Computed values

* tetragonal GaInCu<sub>2</sub>Te<sub>4</sub> [#121]: PET-MAD-S 1.6 (machine-learned potential) formation energy from the elements -0.36 eV atom⁻¹
* rhombohedral In<sub>2</sub>CdGeO<sub>6</sub> [#146]: r²SCAN electron band mass 0.20 mₑ
* CrC [Cmcm], on the lattice of CrB: HSE electronic DOS in a window of about ±0.2 eV centered on the Fermi energy 0.379 states/eV per atom, average v<sub>F</sub> 4.485 10⁵ m/s
* orthorhombic KNaRb<sub>2</sub>H<sub>4</sub> [#65]: r²SCAN electron band mass 0.52 mₑ